RuPdP (F-43m) by SOGGA -> elastic stiffness coefficient c44 63.30 GPa, Poisson's ratio (Voigt–Reuss–Hill average) 0.325, longitudinal sound velocity vl (polycrystalline) 6.301 km/s, polycrystalline shear wave velocity 3.207 km/s, Debye characteristic temperature from elastic data 444.5 K
TiWAu (P-3m1) by OFR2 -> formation energy per atom -0.07 eV atom⁻¹
Sr2ZnCd3Pb2Si2 (C2) by DFT-PBEsol -> lowest Γ-point phonon frequency excluding acoustic modes (imaginary reported as negative) 32.96 cm⁻¹
MgSi2 (R-3m) by PET-OMAD-S (machine-learned potential) -> elastic stiffness coefficient c44 37.66 GPa, Poisson's ratio (Voigt–Reuss–Hill average) 0.234, longitudinal sound velocity vl (polycrystalline) 7.306 km/s, polycrystalline shear wave velocity 4.306 km/s, Debye characteristic temperature from elastic data 533.9 K
TaNbCN (P-6m2) by DFT-PBEsol -> lowest Γ-point phonon frequency excluding acoustic modes (imaginary reported as negative) 87.78 cm⁻¹, phonon-limited basal-plane resistivity at 300 K 20.09 μΩ-cm, phonon-induced electrical resistivity in the c direction at 300 K 60.72 μΩ-cm, λe-ph 0.451, 300 K electron mean free path 4.789 nm
Mg2Pb2SnS5 (R3m) by r2SCANh -> computed bandgap 0.91 eV
TiSn (P63/mmc) by DFT (r2SCAN) (remark: without LO-TO splitting) -> ω_max(Γ) 261 cm⁻¹
NiSn2Pb2 (Immm) by hybrid DFT (HSE06) -> computed bandgap 0.00 eV
InGa2P2As (I-4m2), at 2 GPa by GW (G₀W₀@r2SCAN) -> computed bandgap 1.82 eV
HfNbMo2 (Pm) by DFT (r2SCAN) -> Hf-site bond length averaged over the 14 nearest neighbours 3.026 Å
Zn7P (Fm-3m) by DFT (r2SCAN) -> DOS near EF (about ±0.2 eV) 0.296 states/eV per atom
GeZr3C3Sn (Amm2), at the lattice parameters of GeTa3C3Sn by DFT (r2SCAN) -> DOS near EF (about ±0.2 eV) 0.280 states/eV per atom
SrPtO3 (Imma) by HLE17 -> computed Eg^dir 0.377 eV
InAlO3 (C2/m) by rVV10 (remark: doubtful) -> hole eff. mass (directional harmonic avg.) 2.661 m_0
K3NaSiCN4 (Cm) by hybrid DFT (HSE06) -> computed bandgap 2.24 eV
LiSc2NbO6 (R3) by DFT-PBEsol -> effective mass of electrons 2.40 m_0